r2SCAN + defect scattering theory gives a Mn dopant on an Al site (MnAl) in RuAl (Pm-3m) (remark: not checked against measurements) a dρ_0/dc (c → 0) of 4.80 μΩ cm per at.%.